- reactant complex of the gas-phase reaction HfCpCl3 + Si(NH2)4 → Hf(NHSi(NH2)3)CpCl2 + HCl, singlet; second reactant: a molecular model of an amino group; surface modeled: silicon nitride: PW6B95-D3(BJ)//ωB97X-D3(BJ) (remark: not checked against measurements) enthalpy at 298 K relative to the separated reactants -133.2 kJ/mol
- gas-phase reaction SeH(NiPr2) → SeH(NHiPr) + propene: transition-state theory on PBE0-D3(BJ) (remark: not checked against measurements) log10 of the high-pressure rate constant in s⁻¹ (200 °C) -14.8, log10 of the high-pressure rate constant in s⁻¹ (300 °C) -9.8, log10 of the high-pressure rate constant in s⁻¹ (400 °C) -6.3
- thermal ALD of NiSi on Ni/Si-terminated NiSi(111) from NiCp2, then Si3H8, doses: 10 Pa for 2 s then 100 Pa for 10 s, with 5 s purges: a mean-field microkinetic model on rev-vdW-DF2 (worse than guessing on published processes) (remark: this model missed its lab check; the model has no sink for the precursor's carbon, so any that stays limits growth; no growth of NiSi, with solid SiC favoured; that may be false, as this functional puts deposition too far uphill) net Ni growth per cycle (200 °C) 0.00 atoms/nm², net Si growth per cycle (200 °C) 0.00 atoms/nm²
- Au (gold), migration of the Ag_Au–V_Au pair, path: the lowest for long-range travel: DFT-PBEsol migration barrier 0.65 eV